Computed values

formula & symmetry & functional & shear elastic modulus [GPa] & elastic modulus (E) [GPa] \\
\hline
Fe$_3$O$_5$ & #63 & r2SCAN meta-GGA & 65 & 174 \\
K$_2$Ge$_2$Se$_3$ & #12 & r²SCAN+rVV10 & 8 & 21 \\
Ni$_3$Co$_2$Ti$_4$ScLi$_3$Ge$_5$ & #5 & r²SCAN+rVV10 & 94 & 232 \\
PtCo$_8$ & #139 & r2SCAN meta-GGA & 102 & 262 \\
CsLiS & P4/nmm & r2SCAN meta-GGA & 15 & 37 \\
BeSiO$_3$ & #39 & r2SCAN meta-GGA & 68 & 164 \\
WHf$_6$O$_6$N$_6$ & #148 & r2SCAN meta-GGA & 105 & 275 \\
CoNi2Ga2Ge & P212121 & r2SCAN meta-GGA & 81 & 208 \\
TaOBr3 & C2/m & r2SCAN meta-GGA & 11 & 27 \\
BeWO4 & I41/a & r²SCAN+U & 122 & 315 \\
Al$_4$ZnON$_4$ & #36 & r2SCAN meta-GGA & 110 & 279 \\
WCrO$_4$ & #65 & r²SCAN+U & 124 & 318 \\
FeMnVSi & #216 & r2SCAN meta-GGA & 174 & 431 \\
Na$_2$KAs & #225 & r²SCAN+rVV10 & 17 & 42 \\
TaNaS$_2$ & #187 & r2SCAN meta-GGA & 51 & 129 \\
Magnéli phase V$_4$O$_7$ & - & r²SCAN+U & 93 & 243 \\
Cs$_3$AsTe$_3$ & #14 & r²SCAN+rVV10 & 7 & 17 \\
FeSbO4 & P21/c & r²SCAN+U & 105 & 268 \\
wilkmanite (Ni$_3$Se$_4$) & #12 & r2SCAN meta-GGA & 37 & 96 \\
ScLiGe & #189 & r2SCAN meta-GGA & 57 & 135 \\
Ir$_3$ScB & #55 & r2SCAN meta-GGA & 143 & 365 \\
Na$_8$LiC$_3$N$_{15}$ & #221 & r2SCAN meta-GGA & 17 & 44 \\
BiInNi$_2$Th$_2$ & #160 & r2SCAN meta-GGA & 47 & 121 \\
InLaSb$_2$ & #62 & r2SCAN meta-GGA & 32 & 80 \\